Simulation summary

titanium carbide (No. 225), Zn solute, rich limits from the elemental reference phases or the onset of spontaneous vacancy formation, neglecting secondary compound phases
functional: optB86b-vdW on r2SCAN geometries
remark: the same calculation in r2SCAN missed its lab check
equilibrium activation energy Q for diffusion via C vacancies in the Ti-rich limit, measured from its lowest-energy site: 2.76 eV
activation energy for C-vacancy-mediated diffusion at equilibrium under C-rich conditions, referenced to the most stable site: 3.62 eV